{"compound": "6H-SiC", "space_group": "P63mc", "system": "neutral C vacancy (site 1 of 3), 48-atom cell, Si-rich", "method": "DFT-PBE", "formation energy [eV]": 3.5}
{"compound": "monoclinic PdAu4Cu3Sn4", "space_group": "C2/m", "system": "neutral Pd(Cu) center (site 1 of 3), 36-atom supercell, elemental reference states", "method": "DFT-r2SCAN", "formation energy [eV]": -0.8}
{"compound": "trigonal TaWSSe3", "space_group": "P3m1", "system": "neutral V(Se) center (site 2 of 3), 24-atom supercell, elemental reference states", "method": "r2SCAN+D3(BJ)", "formation energy [eV]": 3.7}
{"compound": "monoclinic GeSiO4", "space_group": "P21", "system": "neutral V(O) center (site 1 of 4), 24-atom supercell, elemental reference states", "method": "DFT (LDA)", "remark": "doubtful", "formation energy [eV]": 5.3}
{"compound": "AlB2-type MgB2", "space_group": "P6/mmm", "system": "neutral V(B) center, 24-site supercell, μ_B at the B-rich limit", "method": "r2SCAN+rVV10", "remark": "doubtful: it includes the strain energy of another functional's geometry", "formation energy [eV]": 2.0}
{"compound": "theta-Al2O3", "space_group": "C2/m", "system": "neutral Al vacancy (6-fold site), 30-atom cell, O-rich", "method": "DFT-r2SCAN", "remark": "doubtful: it includes the strain energy of another functional's geometry", "formation energy [eV]": 5.2}
{"compound": "w-BN", "space_group": "P63mc", "system": "neutral B vacancy, 36-atom cell, B-rich", "method": "DFT-PBEsol", "formation energy [eV]": 8.1}
{"compound": "zinc-blende SiGe", "system": "neutral H(i) center, 32-site supercell, μ_Si at the Si-rich limit", "method": "DFT-PBE", "remark": "doubtful: it includes the strain energy of another functional's geometry", "formation energy [eV]": 1.4}
{"compound": "monoclinic Mg3CdZn2O6", "space_group": "Cm", "system": "neutral Mg(Zn) center (site 2 of 2), 36-atom supercell, elemental reference states", "method": "revTPSS", "remark": "doubtful: it includes the strain energy of another functional's geometry", "formation energy [eV]": -2.6}
{"compound": "orthorhombic RuB2", "system": "neutral V(B) center, 24-site supercell, μ_Ru at the Ru-rich limit", "method": "SevenNet-0 (machine-learned potential)", "formation energy [eV]": 0.6}
{"compound": "hexagonal LaRh3B2", "space_group": "P6/mmm", "system": "neutral V(La) center, 36-atom supercell, elemental reference states", "method": "MACE-MPA-0 (machine-learned potential)", "formation energy [eV]": 1.5}
{"compound": "triclinic BiSb3Te6", "space_group": "P1", "system": "neutral V(Te) center (site 2 of 6), 30-atom supercell, elemental reference states", "method": "PET-OMAD-S+D3(BJ) (machine-learned potential)", "formation energy [eV]": 1.6}